| Formula | Symmetry | Method | Result |
|---|---|---|---|
| tetragonal CrRaF4 | I4/mcm | r²SCAN+U shifted to the HSE06 gap | refractive index at long wavelengths 1.54; electronic permittivity 2.36; refractive index at 589 nm 1.55; birefringence at long wavelengths 0.010; birefringence at 589 nm 0.012; Abbe number 60 |
| monoclinic CdPbCl4 | C2/m | r²SCAN shifted to the HSE06 gap + spin-orbit coupling | refractive index at long wavelengths 1.99; electronic permittivity 3.95; refractive index at 589 nm 2.05; birefringence at long wavelengths 0.120; birefringence at 589 nm 0.134; Abbe number 21 |
| orthorhombic InNbTe2O8 | Pca21 | r²SCAN shifted to the HSE06 gap | refractive index at long wavelengths 2.16; electronic permittivity 4.65; refractive index at 589 nm 2.22; birefringence at long wavelengths 0.098; birefringence at 589 nm 0.107; Abbe number 26 |
| orthorhombic AgGdRaSe3 | Cmcm | r²SCAN+rVV10 shifted to the HSE06 gap | refractive index at long wavelengths 2.56; electronic permittivity 6.54; refractive index at 589 nm 2.76; birefringence at long wavelengths 0.066; birefringence at 589 nm 0.095; onset of direct absorption at 1 per μm 2.65 eV |
| trigonal AlTlGeO4 | P31c | r²SCAN shifted to the HSE06 gap | refractive index at long wavelengths 1.80; electronic permittivity 3.25; refractive index at 589 nm 1.84; birefringence at long wavelengths 0.018; birefringence at 589 nm 0.021; Abbe number 33 |
| tetragonal Sr8As5Br | I-4 | r²SCAN+rVV10 shifted to the HSE06 gap | refractive index at long wavelengths 2.73; electronic permittivity 7.48; refractive index at 589 nm 3.39; birefringence at long wavelengths 0.046; birefringence at 589 nm 0.192; onset of direct absorption at 1 per μm 2.01 eV |
| monoclinic V2Fe2PbO8F2 | C2/m | r²SCAN+U shifted to the HSE06 gap | refractive index at long wavelengths 2.10; electronic permittivity 4.43; refractive index at 589 nm 2.19; birefringence at long wavelengths 0.201; birefringence at 589 nm 0.231; Abbe number 16 |
| Pb4Zr2Ta2O13 | P1 | r²SCAN shifted to the HSE06 gap | refractive index at long wavelengths 2.27; electronic permittivity 5.13; refractive index at 589 nm 2.35; birefringence at long wavelengths 0.027; birefringence at 589 nm 0.036; Abbe number 20 |